| Crystal | Symmetry | Case | Functional | Remark | Result |
|---|---|---|---|---|---|
| hexagonal HoGaO₃ | P6₃cm, #185 | - | r²SCANh | 4f levels left out | calculated bandgap 4.56 eV |
| Fe3Co4Ni16B6 | F-43m | (111) surface | r2SCAN | on the Ni side of (111), O next to Fe, H to Co and Fe | H₂O dissociation barrier starting from the gas-phase molecule at the r2SCAN level 0.15 eV; kinetic barrier to dissociation of surface-bound H₂O with the r2SCAN meta-GGA 0.99 eV; r2SCAN saddle-point energy for H₂O dissociation 0.15 eV |
| BiNi₄O₈ | R3̄m, #166 | - | r2SCAN | - | formation enthalpy -1.01 eV atom⁻¹ |
| HfTi2SiC2 | P63/mmc | - | r2SCAN | - | shear modulus 141 GPa; modulus of elasticity 339 GPa |